Computed values

| Compound | Symmetry | System | Theory | Remark | Result |
|---|---|---|---|---|---|
| 4H-CSi | - | Mn atom occupying a Si lattice site, in its lowest form at each charge | DD-r2SCAN | not checked against measurements | lowest principal value of the elastic dipole (positive if it expands the crystal) (charge +1, Fermi level at the valence band top) -0.8 eV; middle principal value of the elastic dipole (positive if it expands the crystal) (charge +1, Fermi level at the valence band top) 3.6 eV; highest principal value of the elastic dipole (positive if it expands the crystal) (charge +1, Fermi level at the valence band top) 3.6 eV |
| o-HfO2 | Pca21 | oxygen divacancy, in its lowest form at each charge | r2SCAN | not checked against measurements | lowest principal value of the elastic dipole (positive if it expands the crystal) (charge -4, Fermi level at the valence band top) -5.0 eV; middle principal value of the elastic dipole (positive if it expands the crystal) (charge -4, Fermi level at the valence band top) 14.6 eV; highest principal value of the elastic dipole (positive if it expands the crystal) (charge -4, Fermi level at the valence band top) 16.4 eV |
| wurtzite AlN | - | complex of a Si atom occupying an Al lattice site and the Al vacancy, in its lowest form at each charge | HSE06 | not checked against measurements | lowest principal value of the elastic dipole (positive if it expands the crystal) (charge -1, Fermi level at the valence band top) -5.7 eV; middle principal value of the elastic dipole (positive if it expands the crystal) (charge -1, Fermi level at the valence band top) 3.7 eV; highest principal value of the elastic dipole (positive if it expands the crystal) (charge -1, Fermi level at the valence band top) 7.8 eV |
| wurtzite GaN | - | complex of a F atom occupying a N lattice site and a P atom occupying a N lattice site, in its lowest form at each charge | r2SCAN | not checked against measurements | lowest principal value of the elastic dipole (positive if it expands the crystal) (charge +2, Fermi level at the valence band top) 20.1 eV; middle principal value of the elastic dipole (positive if it expands the crystal) (charge +2, Fermi level at the valence band top) 27.8 eV; highest principal value of the elastic dipole (positive if it expands the crystal) (charge +2, Fermi level at the valence band top) 29.8 eV |
| α-Al2O3 | R-3c | Mo on Al's site, in its lowest form at each charge | DD-r2SCAN | the supercell may bias an open shell's anisotropy; not checked against measurements | lowest principal value of the elastic dipole (positive if it expands the crystal) (charge 0) 14.6 eV; middle principal value of the elastic dipole (positive if it expands the crystal) (charge 0) 16.8 eV; highest principal value of the elastic dipole (positive if it expands the crystal) (charge 0) 16.8 eV |